Formula & System & Functional & Remark & ΔE_rxn (separated reactants → separated products) [eV] \\
\hline
threefold-coordinated Si atom (O_3≡Si•) near the interface of SiO2 on Si(001) (model 2) & 2.6 Å into the amorphous SiO2 from interface 1, total charge 0, reaction: Si• + HF → Si-F + H & r²SCAN & one path at one site in one model; not checked against measurements & -1.11 \\